Task: estimate the PET-OMat-S (machine-learned potential) result for CoCu (space group No. 74).
Answer: bulk modulus 170 GPa

When VI2 (P-3m1) is measured, the bulk modulus is 27.4 GPa.
Q: What does PET-OMat-S+D3(BJ) (machine-learned potential) give for VI2 (space group P-3m1)?
A: The bulk modulus is 23 GPa.

Q: What does SevenNet-l3i5 (machine-learned potential) give for ordered Sn$_{0.5}$Si$_{0.5}$O$_{2}$ (space group No. 216) (keeping the TiSiO$_{4}$ lattice)?
A: The bulk modulus is 147 GPa.

In the lab, unstrained MgO (cubic, Fm-3m) shows a bulk modulus of 160 GPa.
Task: estimate the SevenNet-l3i5 (machine-learned potential) result for magnesium oxide (MgO) (space group No. 186) (keeping the ZnO lattice).
Answer: bulk modulus 112 GPa